DFT results

La5ThIn2 in P4/mmm by DFT-r2SCAN -> formation energy -0.3 eV atom⁻¹
LiLa4In in P4/mmm by a learned potential, on a structure that the potential relaxed and DFT didn't -> MLIP-relaxed volume (no DFT relaxation) 31.01 Å^3/atom, MLFF formation energy E_form of the MLFF-optimised structure without DFT re-optimisation -0.177 eV atom⁻¹, MLIP energy above competing phases (MLIP-relaxed structure, no DFT relaxation) 59 meV per atom
Zr3Re2 in I4/mmm by DFT-r2SCAN (remark: the magnetic order is undecided) -> site magnetic moment (max.) 0.24 μ_B, magnitude of the spin polarisation of the Fermi-level density of states 31 %
Nd4Ti3O12 in R-3 by DFT-r2SCAN -> formation energy -3.6 eV atom⁻¹